DFT-HSE06 run on monoclinic hafnium oxide, N dopant on an O site adjacent to a N dopant on an O site, on the O site with 3 Hf neighbours at a mean 2.08 Å and the O site with 3 Hf neighbours at a mean 2.08 Å, net spin 1 μB at charge +3 and 2 μB at charge +2, in a metastable form at charge +2 (remark: it has rearranged away from the named sites; such values missed their lab check) finished: emission width at 0 K (electron capture at charge +3) = 0.54 eV
DFT-r2SCAN run on B diffusion along the coincidence interface of Cu(111) with β-Si3N4(0001), matched at 9:1 surface cells, rotated by 0°, Si3N4 strained by -0.3% and -0.3% (remark: this method missed its lab check; an idealized interface) finished: segregation energy from its most stable site in bulk Cu (negative if bound) = -1.01 eV
DFT-HSE06 run on amorphous Al2O3 on an amorphous InGaZn4O7 substrate, O atom (bonded to 1 Ga at 1.82 Å, 1 Zn at 1.87 Å and 1 In at 2.11 Å; 3.9 Å from the defect's centre; 4.3 Å into the amorphous InGaZn4O7 from the interface) at C on O's site with added H (charge -1; 1.6 Å into the amorphous InGaZn4O7 from the interface) in a stack (remark: one small model of the interface) finished: intrinsic-atomic-orbital (IAO) charge of O (ground state) = -1.03 e
DFT-HSE06 run on wurtzite ZnO (space group P63mc), Rh on Zn's site, charge +1, spin 1, about C3v symmetry, nucleus: Zn with 4 O at 1.94 to 2.01 Å, 2.99 Å from the atom with the most spin, mean of 3 alike (remark: the isotropic part lacks core polarization) finished: principal ⁶⁷Zn hyperfine value (smallest in size) = -1.55 MHz, principal ⁶⁷Zn hyperfine value (middle in size) = -1.90 MHz, principal ⁶⁷Zn hyperfine value (largest in size) = -1.94 MHz